{"formula": "ordered Ta0.25Nb0.75Ru3", "sg": "#229", "xc": "PET-MAD-S 1.6 (machine-learned potential)", "transverse acoustic velocity vT in polycrystalline form [km/s]": 2.723, "Debye temperature ΘD from the average sound velocity [K]": 372.8}
{"formula": "AgCuIn2Te3S", "sg": "Cm", "xc": "PET-MAD-S 1.6 (machine-learned potential)", "transverse acoustic velocity vT in polycrystalline form [km/s]": 1.726, "Debye temperature ΘD from the average sound velocity [K]": 186.8}
{"formula": "MgZn3Ge2O8", "sg": "R-3m", "xc": "rigid-ion Morse (force field)", "transverse acoustic velocity vT in polycrystalline form [km/s]": 3.939, "Debye temperature ΘD from the average sound velocity [K]": 604.4}
{"formula": "B3AlNAsP2", "sg": "#6", "xc": "MACE-MPA-0 (machine-learned potential)", "transverse acoustic velocity vT in polycrystalline form [km/s]": 4.384, "Debye temperature ΘD from the average sound velocity [K]": 629.0}
{"formula": "ordered CuAlSTe0.5Se0.5", "sg": "#6", "xc": "PET-MAD-S 1.6 (machine-learned potential)", "transverse acoustic velocity vT in polycrystalline form [km/s]": 2.505, "Debye temperature ΘD from the average sound velocity [K]": 301.4}
{"formula": "ordered Cd0.2Hg0.2Zn0.6S", "sg": "#6", "xc": "Stillinger-Weber (force field)", "transverse acoustic velocity vT in polycrystalline form [km/s]": 2.496, "Debye temperature ΘD from the average sound velocity [K]": 298.6}
{"formula": "Ni4Cu5", "sg": "#139", "xc": "DFT-PBEsol", "transverse acoustic velocity vT in polycrystalline form [km/s]": 2.818, "Debye temperature ΘD from the average sound velocity [K]": 425.1}
{"formula": "YLu3As2SbBi", "sg": "#6", "xc": "PET-OMat-S (machine-learned potential)", "transverse acoustic velocity vT in polycrystalline form [km/s]": 2.131, "Debye temperature ΘD from the average sound velocity [K]": 236.6}
{"formula": "ordered Ga0.4Al0.6N", "sg": "#44", "xc": "DFT-PBEsol", "transverse acoustic velocity vT in polycrystalline form [km/s]": 5.053, "Debye temperature ΘD from the average sound velocity [K]": 755.6}
{"formula": "HfU3N4", "sg": "#221", "xc": "MACE-MPA-0 (machine-learned potential)", "transverse acoustic velocity vT in polycrystalline form [km/s]": 2.481, "Debye temperature ΘD from the average sound velocity [K]": 345.6}
{"formula": "Sr4Pt2Cd6Al7Ga", "sg": "I-42m", "xc": "PET-MAD-S 1.6 (machine-learned potential)", "transverse acoustic velocity vT in polycrystalline form [km/s]": 1.957, "Debye temperature ΘD from the average sound velocity [K]": 230.1}
{"formula": "Pt6AgAu3Cu4", "sg": "#1", "xc": "EAM (force field)", "transverse acoustic velocity vT in polycrystalline form [km/s]": 1.744, "Debye temperature ΘD from the average sound velocity [K]": 241.7}
{"formula": "W3TaNb2Pt6", "sg": "C2/m", "xc": "PET-OMat-S (machine-learned potential)", "transverse acoustic velocity vT in polycrystalline form [km/s]": 2.642, "Debye temperature ΘD from the average sound velocity [K]": 348.1}
{"formula": "Pb3GeO8", "sg": "P2", "xc": "DFT-PBEsol", "transverse acoustic velocity vT in polycrystalline form [km/s]": 2.263, "Debye temperature ΘD from the average sound velocity [K]": 325.9}
{"formula": "K2PbSnGeSe4", "sg": "#8", "xc": "MACE-MPA-0 (machine-learned potential)", "transverse acoustic velocity vT in polycrystalline form [km/s]": 1.267, "Debye temperature ΘD from the average sound velocity [K]": 134.2}
{"formula": "ordered Zn0.6Hg0.4Se0.4Te0.6", "sg": "#44", "xc": "Stillinger-Weber (force field)", "transverse acoustic velocity vT in polycrystalline form [km/s]": 1.784, "Debye temperature ΘD from the average sound velocity [K]": 196.5}
{"formula": "Ag5PdAl9", "sg": "#146", "xc": "PET-MAD-S 1.6 (machine-learned potential)", "transverse acoustic velocity vT in polycrystalline form [km/s]": 2.573, "Debye temperature ΘD from the average sound velocity [K]": 331.4}
{"formula": "InAl4P3Sb2", "sg": "R3m", "xc": "DFT-PBEsol", "transverse acoustic velocity vT in polycrystalline form [km/s]": 3.017, "Debye temperature ΘD from the average sound velocity [K]": 343.6}
{"formula": "PdPtNi4B2", "sg": "#38", "xc": "DFT-r2SCAN", "transverse acoustic velocity vT in polycrystalline form [km/s]": 2.164, "Debye temperature ΘD from the average sound velocity [K]": 334.6}
{"formula": "ordered LaAu2ZnAl0.5Ga0.5", "sg": "#21", "xc": "MACE-MPA-0 (machine-learned potential)", "transverse acoustic velocity vT in polycrystalline form [km/s]": 1.192, "Debye temperature ΘD from the average sound velocity [K]": 145.0}
{"formula": "PdPt3Te3Se5", "sg": "#146", "xc": "MACE-MPA-0 (machine-learned potential)", "transverse acoustic velocity vT in polycrystalline form [km/s]": 1.736, "Debye temperature ΘD from the average sound velocity [K]": 207.8}
{"formula": "Nb4CrN5", "sg": "#87", "xc": "DFT-r2SCAN", "transverse acoustic velocity vT in polycrystalline form [km/s]": 4.058, "Debye temperature ΘD from the average sound velocity [K]": 618.8}
{"formula": "Ir2Rh2Zn2AlIn", "sg": "P-42m", "xc": "MACE-MPA-0 (machine-learned potential)", "transverse acoustic velocity vT in polycrystalline form [km/s]": 2.529, "Debye temperature ΘD from the average sound velocity [K]": 344.2}
{"formula": "NiPt7Al4", "sg": "#6", "xc": "DFT-r2SCAN", "transverse acoustic velocity vT in polycrystalline form [km/s]": 2.083, "Debye temperature ΘD from the average sound velocity [K]": 288.4}